The band of the skeletal bend at C bonded to three C and Ru (the 3rd highest in wavenumber of 4 such; 2 modes per cell) at the reacting site after the step O-H* + Ru(EtCp)(dmpd) → O-Ru(dmpd)* + EtCpH (dmpd = 2,4-dimethylpentadienyl) on α-cristobalite SiO2(101) with 4.9 single silanols per nm² (1.6 nm² cell) was studied in r2SCAN+rVV10 (remark: the product may have lower forms), where its contrib. of named motion to band equals 45 %.

Within r2SCAN+rVV10, the band of the rock of CH3 bonded to Si (the highest in wavenumber of 3 such; 3 modes per cell) at the reacting site after the step N-H* + SiMe3(NMe2) → N-SiMe3* + HNMe2 on (10-10) surface of β-Si3N4 bearing 4.5 NH2 and 4.5 NH per square nanometer (cell area 1.3 nm²) (remark: the product may have lower forms) is found to have a contrib. of named motion to band of 72 %.

Within r2SCAN+rVV10, the band of the bend of OH bonded to two Hf (mixed with the Hf-O stretch of OH bonded to two Hf; the 3rd highest in wavenumber of 3 such; one mode per cell) at the reacting site after the step O-H* + O-MoO2Cl* → (O)2MoO2* + HCl (earlier: MoO2Cl2 binds at O-H and loses Cl as HCl) on hydroxylated monoclinic HfO2(001), with 7.6 bridging OH per nm² (1.1 nm² cell) (remark: the product may have lower forms; less sure, as it couples to atoms that were held) is found to have a contrib. of named motion to band of 31 %.

The band of the rock of CH3 bonded to C (mixed with the rock of CH3 bonded to N; C-C stretch of CH3 bonded to C; the higher in wavenumber of 2 such; 4 modes per cell) at the reacting site after the step O-H* + Hf(NEtMe)4 → O-Hf(NEtMe)3* + HNEtMe on Ge(100)-(2×1) with coadsorbed OH and H (one pair per dimer, all OH along one edge of the dimer row) (cell area 1.3 nm²) was studied in r2SCAN+rVV10 (remark: the product may have lower forms), where its contrib. of named motion to band equals 35 %.

The band of the Si-Si stretch of Si bonded to three C and Si (mixed with the motion of the slab's own bonds; one mode per cell) at the reacting site after the step SiMe3Cl → SiMe3* + Cl* on clean Si(100)-p(2×2) with buckled dimers (cell area 1.2 nm²) was studied in r2SCAN+rVV10 (remark: the product may have lower forms), where its contrib. of named motion to band equals 55 %.

The band of the skeletal bend at N bonded to two C and two Ru (the higher in wavenumber of 2 such; one mode per cell) at the reacting site after the step SiMe3(NMe2) → SiMe3* + NMe2* on Ru(0001), with a quarter layer of O in hcp hollows (2×2) (cell area 1.0 nm²) was studied in r2SCAN+rVV10 (remark: the product may have lower forms), where its contrib. of named motion to band equals 51 %.

The band of the skeletal bend at N bonded to two C and two Mo (mixed with the antisymmetric Mo-N stretch of N bonded to two C and two Mo; the lower in wavenumber of 2 such; one mode per cell) at the reacting site after the step SiMe3(NMe2) → SiMe3* + NMe2* on O/Mo(110) (2×1), 0.5 ML in threefold hollow sites (cell area 1.1 nm²) was studied in r2SCAN+rVV10 (remark: the product may have lower forms), where its contrib. of named motion to band equals 45 %.

The band of the torsion of CH3 bonded to Si (mixed with the motion of the slab's own bonds; the higher in wavenumber of 2 such; one mode per cell) at the reacting site after the step SiMe3Cl → SiMe3* + Cl* on clean α-Al2O3(0001) surface (cell area 1.4 nm²) was studied in r2SCAN+rVV10 (remark: other bonds also changed, which the equation doesn't show; the product may have lower forms; less sure, as it couples to atoms that were held), where its contrib. of named motion to band equals 61 %.

The band of the rock of CH3 bonded to Si (mixed with the antisymmetric Si-C stretch of CH3 bonded to Si; the 3rd highest in wavenumber of 3 such; one mode per cell) at the reacting site after the step SiMe3(NMe2) → SiMe3* + NMe2* on MgO(100) (bare) (cell area 1.4 nm²) was studied in r2SCAN+rVV10 (remark: the product may have lower forms), where its contrib. of named motion to band equals 60 %.

Within r2SCAN+rVV10, the band of the torsion of NH2 bonded to Al (mixed with the wag of NH2 bonded to Al; rock of NH2 bonded to Al; one mode per cell) at the reacting site before the step N-H* + MoO2Cl2 → N-MoO2Cl* + HCl on AlN(10-10), with one NH2 on each top Al and one H on each top N (0.9 nm² cell) (remark: less sure, as it couples to atoms that were held) is found to have a contrib. of named motion to band of 36 %.

The band of the bend of OH bonded to Ga (mixed with the bend of OH bonded to two Zn; one mode per cell) at the reacting site before the step O-H* + O-SiH3* → (O)2SiH2* + H2 (earlier: SiH3(NiPr2) binds at O-H and loses NiPr2 as HNiPr2) on amorphous InGaZnO4 with 6.9 OH per nm² (1.2 nm² cell) was studied in r2SCAN+rVV10 (remark: one small patch, and a learned potential made the glass), where its contrib. of named motion to band equals 64 %.

The band of the bend of CH bonded to two C and Ru (mixed with the C-C stretch of CH bonded to two C and Ru; the 3rd highest in wavenumber of 6 such; 2 modes per cell) at the reacting site after the step RuCp2 → Ru(C5H5)* + C5H5* on pristine Cu(111) (cell area 0.9 nm²) was studied in r2SCAN+rVV10 (remark: the product may have lower forms), where its contrib. of named motion to band equals 70 %.